Within r2SCAN, BI₃ (P6₃/m, no. 176) (external pressure of 6 GPa) is found to have a me* of 0.75 mₑ.
Within rev-vdW-DF2, Mo2S2SeTe (P3m1) (-3% biaxial strain in the (0001) plane) is found to have a me* of 0.49 mₑ.
Within r2SCAN, Mg2HfZrN4 (P2/m) (-2% biaxial strain in the (001) plane) is found to have a me* of 0.35 mₑ.
Within rVV10, W2N3Cl3 (Pm) (remark: doubtful) is found to have a me* of 1.55 mₑ.
Within PBEsol, Mg₂S₄Si (P3̄m1, no. 164) is found to have a me* of 0.32 mₑ.
BAlN2 (Pca21) was studied in r2SCAN, where its me* equals 0.69 mₑ.
Within r2SCAN, Mg2CdZn2Se5 (I-4m2) is found to have a me* of 0.16 mₑ.
AlNbO₄ (Cmcm, no. 63) was studied in BLYP, where its me* equals 2.65 mₑ.